Q: What does GGA-PBEsol give for ZrTiGeSi3 (C2)?
A: The formation energy from the elements is -0.60 eV/atom.

Q: What does r²SCAN give for InGaPSb (Pm)?
A: The formation energy from the elements is -0.26 eV/atom.

Task: estimate the PET-OMat-S (machine-learned potential) result for AuNi7 (Fm-3m).
Answer: formation energy from the elements 0.08 eV/atom

Q: What does RPA@r2SCAN give for HfTi2Mo (Immm)?
A: The formation energy from the elements is -0.02 eV/atom.

Q: What does r²SCAN give for LaGaAl (Amm2)?
A: The formation energy from the elements is -0.70 eV/atom.

Task: estimate the HSE result for Mn3AgAs (P-4m2) (remark: doubtful: it relaxed to a cell whose proportions differ from the given one's by over 8%).
Answer: formation energy from the elements 0.09 eV/atom

Q: What does optB88-vdW give for Sc2TiC2 (C2/c) (remark: doubtful: it includes the strain energy of another functional's geometry)?
A: The formation energy from the elements is -0.73 eV/atom.

Task: estimate the PET-OMat-S (machine-learned potential) result for HgBe3Se4 (P-43m).
Answer: formation energy from the elements -0.56 eV/atom

Task: estimate the GGA-PBEsol result for Na4Ta3NbO12 (Im-3m).
Answer: formation energy from the elements -2.65 eV/atom

Q: What does AM05 give for Mn3Si (Pm-3m) (remark: doubtful: it includes the strain energy of another functional's geometry)?
A: The formation energy from the elements is -0.22 eV/atom.
In experiments on Mn3Si (Fm-3m), the formation enthalpy is -114 kJ/mol, or -0.295 eV/atom (298 K).

Task: estimate the GGA-PBEsol result for Cs2NaLiTeSe (I2_12_12_1).
Answer: formation energy from the elements -1.08 eV/atom

Task: estimate the r²SCAN result for KBaBO3 (C2/m).
Answer: formation energy from the elements -2.69 eV/atom

Task: estimate the GGA-PBEsol result for MgInAlTe4 (I-4).
Answer: formation energy from the elements -0.48 eV/atom

Q: What does MS-PBEl give for Cd3HgS2Se2 (R3m)?
A: The formation energy from the elements is -0.48 eV/atom.

Task: estimate the r2SCAN+rVV10 result for InB3As4 (Cm) (remark: doubtful: it includes the strain energy of another functional's geometry).
Answer: formation energy from the elements 0.11 eV/atom

Q: What does vdW-DF give for Pt4AuCu (P4/mmm) (remark: doubtful: it includes the strain energy of another functional's geometry)?
A: The formation energy from the elements is 0.04 eV/atom.